Calculated properties

Task: estimate the DFT (r2SCAN) result for an extra Sn atom in organosilicate glass (SiCOH), CH2 bridge fraction 25% (q = +1, ensemble mean over amorphous models, lowest-energy site in each) (remark: this method missed its lab check; the glass is a bond-switching model).
Answer: nearest-neighbor distance of Sn 2.36 Å

Q: What does DFT (r2SCAN) give for off-center Cl on Al's site in cubic ScAl2 (#227) (remark: not checked against measurements)?
A: The formation energy relative to the most stable Cl site in the extreme Al-rich limit, where a native defect has zero formation energy is 1.24 eV, the formation energy relative to the most stable Cl site in the extreme Sc-rich limit, where a native defect has zero formation energy is 0.00 eV and the formation energy relative to the most stable Cl site, at the midpoint of the chemical potential range is 0.00 eV.

Q: What does DFT (PBEsol) give for rutile TiO2 with 1 Mg for Ti and 1 O vacancy in 8 formula units (lowest arrangement found, (101) film clamped to the lattice of IrO2, space group P1) (remark: not checked against measurements; for one orientation of the dopants)?
A: The ω_min of the optical phonons at Γ (23-atom cell, nonanalytic term excluded) is 43 cm-1 and the ω_max(Γ) (optical modes, 23-atom cell, no LO-TO splitting) is 848 cm-1.

Task: estimate the scalar-relativistic LDA result for the He–Be pair (neutral atoms, isolated) (lowest electronic state found, relative to the separated-atom limit) (remark: not checked against measurements).
Answer: interatomic potential at 0.6 Å 24.50 eV, interatomic potential at 0.7 Å 14.82 eV, interatomic potential at 0.8 Å 9.283 eV, interatomic potential at 0.9 Å 6.085 eV, interatomic potential at 1 Å 4.210 eV and interatomic potential at 1.1 Å 3.080 eV